DFT results

Task: estimate the r²SCAN+SOC result for an As substitutional on Sn (site 3 of 6) in Si1 Sn1 (Pm) (1 in 12) (remark: doubtful).
Answer: substitution energy -0.2 eV

Task: estimate the MACE-MPA-0 (machine-learned potential) result for Bi4 Rh1 (P4/nbm).
Answer: heat of formation -0.1 eV/atom

Q: What does PBEsol give for the Er1 Ga1 Pd1 (001) surface (Pnma) (3.8 Å film)?
A: The net spin moment is 0.8 μB/atom.

Task: estimate the HISS result for a neutral Pd antisite on the Mn site in L12 MnPd3 (Pm-3m) (32-atom cell).
Answer: average DOS within approximately ±0.4 eV of the Fermi level 0.326 states/eV per atom and max. atomic spin moment m_s 4.577 μ_B